Simulation summary

Calculations on a single Cu adatom on Mo(110) with Sb in a quarter of its top layer with r2SCAN+rVV10 (remark: a lower site may have been missed; the added element's arrangement is assumed) yield a nearest-neighbor Mo distance at the saddle point of the minimum-barrier hop of 2.40 angstrom, a Δz from the clean surface's topmost atom, at the saddle point of the hop with the lowest activation energy of 1.72 angstrom, a Bader charge at the transition state for the most favourable hop of -0.10 e and an absolute Hirshfeld spin moment of the adatom at the saddle point of the easiest hop of 0.00 Bohr magnetons.